Simulation summary

Task: estimate the r2SCAN on r2SCAN+rVV10 geometries result for a C atom (in C2H5S; bonded to 2 H, C and S) of reacted EtSH (split into C2H5S (on Ti) and H (on Ti)) on bare Ti(0001) (coverage 0.84 per nm²) (remark: other products may be lower).
Answer: ground-state Bader charge of C -0.06 e, final-state Bader charge of C, including the core-hole charge -1.06 e and Bader electrons gained by the adsorbate upon core-hole creation (overestimates the charge transfer) 0.76

Task: estimate the r2SCAN on r2SCAN+rVV10 geometries result for a C atom (bonded to 2 H, C and Zn; one of 2 alike) of intact adsorbed ZnEt2 on clean p(2×2)-reconstructed Si0.5Ge0.5(100) surface with asymmetric dimers (0.82 nm⁻² coverage) (remark: one random arrangement of the alloy; at best metastable, as a reacted form is lower).
Answer: ground-state Bader charge of C -0.32 e, final-state Bader charge of C, including the core-hole charge -1.16 e and Bader electrons gained by the adsorbate upon core-hole creation (overestimates the charge transfer) 0.16

Q: What does r2SCAN on r2SCAN+rVV10 geometries give for a C atom (in C12H9Co2O6; bonded to C and 2 Co, and to Si of the surface) of reacted dicobalt hexacarbonyl tert-butylacetylene (split into C12H9Co2O6 (on N and Si) and H (on N)) on bare β-Si3N4(0001) (coverage 0.67 per nm²) (remark: the surface is metastable, as it has a lower form; other products may be lower)?
A: The ground-state Bader charge of C is -1.07 e, the final-state Bader charge of C, including the core-hole charge is -1.58 e and the Bader electrons gained by the adsorbate upon core-hole creation (overestimates the charge transfer) is 0.29.

Q: What does r2SCAN on r2SCAN+rVV10 geometries give for a C atom (in a molecule with no bond to the surface; bonded to 3 H and C; one of 2 alike) of intact adsorbed 3-hexyne on hydroxylated α-Al2O3(0001), with 15.3 bridging OH per nm² (coverage 0.73 per nm²)?
A: The ground-state Bader charge of C is 0.00 e, the final-state Bader charge of C, including the core-hole charge is -1.10 e and the Bader electrons gained by the adsorbate upon core-hole creation (overestimates the charge transfer) is 0.06.

Q: What does r2SCAN on r2SCAN+rVV10 geometries give for a C atom (in CH3; bonded to 3 H, and to O of the surface) of reacted AlMe2Cl (split into CH3AlCl (on Cu and O) and CH3O (with O from the slab, with no bond to the surface)) on bare Cu2O(111) surface (0.81 nm⁻² coverage) (remark: another termination may be more stable; the surface is metastable, as it has a lower form; other products may be lower; less sure, as electrons probably drifted into a level that the hole pulls down)?
A: The final-state Bader charge of C, including the core-hole charge is -0.61 e and the Bader electrons gained by the adsorbate upon core-hole creation (overestimates the charge transfer) is 0.62.

Q: What does r2SCAN on r2SCAN+rVV10 geometries give for a C atom (in C6H8Ru; bonded to H, 2 C and Ru; one of 4 alike) of reacted (benzene)(1,3-cyclohexadiene)ruthenium (split into C6H8Ru (on O and Ru) and C6H6 (with no bond to the surface)) on Ru(0001) surface with a 1/4 ML p(2×2) oxygen adlayer in hcp hollow sites (0.99 nm⁻² coverage) (remark: other products may be lower)?
A: The ground-state Bader charge of C is -0.16 e, the final-state Bader charge of C, including the core-hole charge is -1.16 e, the Bader electrons gained by the adsorbate upon core-hole creation (overestimates the charge transfer) is 0.81 and the difference between the highest and lowest initial-state C 1s shifts of like atoms is 0.25 eV.

Task: estimate the r2SCAN meta-GGA result for C in an interstitial position in WN [#221] (energetically preferred site, C with 6 neighboring W).
Answer: net Bader charge of carbon -1.51 e and volume of the C atom's Bader basin 9.3 Å^3

Task: estimate the r2SCAN on r2SCAN+rVV10 geometries result for a C atom (in CHO2; bonded to H and 2 O) of reacted HCOOH (split into CHO2 (on Ga) and H (on O)) on clean (010) surface of β-Ga2O3 (0.73 nm⁻² coverage) (remark: the surface is metastable, as it has a lower form; other products may be lower).
Answer: ground-state Bader charge of C 1.67 e

Q: What does r2SCAN on r2SCAN+rVV10 geometries give for a C atom (in a molecule with no bond to the surface; bonded to H and 2 C; one of 4 alike) of intact adsorbed benzotriazole on Si(100)-(2×1), with one OH and one H on each dimer, and every OH on the same side of the row (coverage 0.85 per nm²) (remark: the surface is metastable, as it has a lower form)?
A: The ground-state Bader charge of C is -0.02 e, the final-state Bader charge of C, including the core-hole charge is -1.21 e, the Bader electrons gained by the adsorbate upon core-hole creation (overestimates the charge transfer) is 0.07 and the difference between the highest and lowest initial-state C 1s shifts of like atoms is 0.22 eV.

Q: What does r2SCAN on r2SCAN+rVV10 geometries give for a C atom (in C6H16N2Zr; bonded to 2 H, N and C; one of 2 alike) of the adsorbed product of the step O-H* + O-Zr(NEtMe)3* → (O)2Zr(NEtMe)2* + HNEtMe (earlier: Zr(NEtMe)4 binds at O-H and loses NEtMe as HNEtMe) on hydroxylated h-La2O3(0001) with 10.0 OH nm⁻² (0.83 nm⁻² coverage) (remark: one of several forms of this termination; the surface is metastable, as it has a lower form; the product may have lower forms; a little less sure, as it converged slowly)?
A: The final-state Bader charge of C, including the core-hole charge is -0.71 e and the Bader electrons gained by the adsorbate upon core-hole creation (overestimates the charge transfer) is 0.14.

Task: estimate the r2SCAN on r2SCAN+rVV10 geometries result for a C atom (bonded to 2 H, N and C) of intact adsorbed HNEtMe on adsorbate-free Cu (111) facet (1.14 nm⁻² coverage) (remark: the hole is probably overscreened in this small cell).
Answer: final-state Bader charge of C, including the core-hole charge -0.78 e and Bader electrons gained by the adsorbate upon core-hole creation (overestimates the charge transfer) 0.37

Q: What does r2SCAN on r2SCAN+rVV10 geometries give for a C atom (in C11H19O2; bonded to O and 2 C; one of 2 alike) of reacted 2,2,6,6-tetramethyl-3,5-heptanedione (enol) (split into C11H19O2 (on Zr) and H (on O)) on hydroxylated m-ZrO2(-111) at a bridging OH coverage of 4.5 nm⁻² (0.56 nm⁻² coverage) (remark: other products may be lower)?
A: The ground-state Bader charge of C is 0.77 e and the difference between the highest and lowest initial-state C 1s shifts of like atoms is 0.16 eV.

Q: What does r2SCAN on r2SCAN+rVV10 geometries give for a C atom (in C2F3O2; bonded to 3 F and C) of the adsorbed product of the step OH* + CF3COOH → O2CCF3* + H2O on hydroxylated (111) surface of bixbyite-type Y2O3 with a bridging OH coverage of 3.1 nm⁻² (0.52 nm⁻² coverage) (remark: the product may have lower forms)?
A: The ground-state Bader charge of C is 1.79 e.

Q: What does r2SCAN on r2SCAN+rVV10 geometries give for a C atom (bonded to 2 H, O and C; one of 4 alike) of intact adsorbed Si(OEt)4 on bare, unpassivated (-111) surface of the monoclinic polymorph of HfO2 (0.76 nm⁻² coverage)?
A: The ground-state Bader charge of C is 0.47 e, the final-state Bader charge of C, including the core-hole charge is -0.59 e, the Bader electrons gained by the adsorbate upon core-hole creation (overestimates the charge transfer) is 0.15 and the difference between the highest and lowest initial-state C 1s shifts of like atoms is 0.16 eV.

Task: estimate the r2SCAN meta-GGA result for Be on C's site in 4H-SiC [P63mc] (4H polytype, charge +2, on the C site with 4 Si at 1.89 Å, atom: C with 1 Be at 1.84 Å and 4 Si at 1.89 to 1.93 Å, 1.8 Å from the defect).
Answer: ground-state Bader charge of C -2.89 e and Δq_Bader(C) relative to the pristine bulk -0.16 e

Task: estimate the r2SCAN on r2SCAN+rVV10 geometries result for a C atom (in C2H5Zn; bonded to 3 H and C) of the adsorbed product of the step ZnEt2 → ZnEt* + Et* on bare InAs(110) (coverage 0.64 per nm²) (remark: the product may have lower forms).
Answer: ground-state Bader charge of C 0.07 e, final-state Bader charge of C, including the core-hole charge -1.07 e and Bader electrons gained by the adsorbate upon core-hole creation (overestimates the charge transfer) 0.24

Q: What does r2SCAN on r2SCAN+rVV10 geometries give for a C atom (in C4H10AlO; bonded to 3 H and Al) of the adsorbed product of the step AlMe2(OiPr) → AlMe(OiPr)* + Me* on bare Ir(111) (coverage 0.98 per nm²) (remark: the product may have lower forms)?
A: The ground-state Bader charge of C is -0.69 e, the final-state Bader charge of C, including the core-hole charge is -1.36 e and the Bader electrons gained by the adsorbate upon core-hole creation (overestimates the charge transfer) is 0.52.

Task: estimate the r2SCAN on r2SCAN+rVV10 geometries result for a surface C atom (bonded to 3 H, and to C of the adsorbate; 1.2 Å above the adsorbate-free surface's top heavy atom) beside reacted benzaldehyde (turned into C8H9O (with CH3 from the slab, on Si)) on OSiMe3- and OH-terminated amorphous SiO2 (2.1 and 2.1 per nm², respectively) (0.69 nm⁻² coverage) (remark: one small patch, and a learned potential made the glass; the surface is metastable, as it has a lower form; other products may be lower).
Answer: ground-state Bader charge of C 0.01 e and final-state Bader charge of C, including the core-hole charge -1.12 e

Q: What does r2SCAN on r2SCAN+rVV10 geometries give for a C atom (in C10H9Ni; bonded to 2 C, and to 3 Mo of the surface) of reacted NiCp2 (split into C10H9Ni (on Mo) and H (on Mo)) on adsorbate-free Mo (110) facet (0.89 nm⁻² coverage) (remark: other products may be lower)?
A: The ground-state Bader charge of C is -0.55 e, the final-state Bader charge of C, including the core-hole charge is -1.23 e and the Bader electrons gained by the adsorbate upon core-hole creation (overestimates the charge transfer) is 0.93.

Task: estimate the r2SCAN on r2SCAN+rVV10 geometries result for a C atom (bonded to H, N and C; one of 2 alike) of intact adsorbed pyridine on fluorinated wurtzite ZnO(10-10), with 11.9 F per nm² (coverage 0.75 per nm²) (remark: the surface is metastable, as it has a lower form; a bond of the surface opens).
Answer: ground-state Bader charge of C 0.42 e, final-state Bader charge of C, including the core-hole charge -0.72 e and Bader electrons gained by the adsorbate upon core-hole creation (overestimates the charge transfer) 0.14

Task: estimate the r2SCAN on r2SCAN+rVV10 geometries result for a C atom (bonded to 2 H and 2 F) of intact adsorbed CH2F2 on bare TiN(100) surface (0.86 nm⁻² coverage) (remark: the hole is probably overscreened in this small cell).
Answer: final-state Bader charge of C, including the core-hole charge -0.02 e and Bader electrons gained by the adsorbate upon core-hole creation (overestimates the charge transfer) 0.79

Q: What does r2SCAN on r2SCAN+rVV10 geometries give for a C atom (bonded to 3 H and Ga, and to Al of the surface; C-Ga 2.10 Å, C-surface Al 2.08 Å) of intact adsorbed GaMe3 on F-covered AlN(0001) (3 F per 4 topmost Al) (1.00 nm⁻² coverage) (remark: the slab has an unscreened polarization field; at best metastable, as a reacted form is lower; a bond of the surface opens)?
A: The ground-state Bader charge of C is -0.95 e, the final-state Bader charge of C, including the core-hole charge is -1.50 e and the Bader electrons gained by the adsorbate upon core-hole creation (overestimates the charge transfer) is 0.19.

Task: estimate the r2SCAN on r2SCAN+rVV10 geometries result for a C atom (in C6H18N3Ti; bonded to 3 H and N; one of 6 alike) of the adsorbed product of the step Ti(NMe2)4 → Ti(NMe2)3* + NMe2* on adsorbate-free Pd (111) facet (0.95 nm⁻² coverage) (remark: the product may have lower forms).
Answer: ground-state Bader charge of C 0.30 e, final-state Bader charge of C, including the core-hole charge -0.80 e, Bader electrons gained by the adsorbate upon core-hole creation (overestimates the charge transfer) 0.64 and difference between the highest and lowest initial-state C 1s shifts of like atoms 0.53 eV

Task: estimate the r2SCAN meta-GGA result for an excess carbon atom in a-TaC (in one cell, at the highest saddle of the easiest endless path, with nearby atoms C 1.39, Ta 2.02, Ta 2.05, Ta 2.31 Å away) (remark: a learned potential made the glass).
Answer: QTAIM charge on C -0.97 e, partial atomic volume Ω_C (rough estimate) 6.4 Å^3 and largest single-atom displacement in the host matrix (species: Ta) 0.50 Å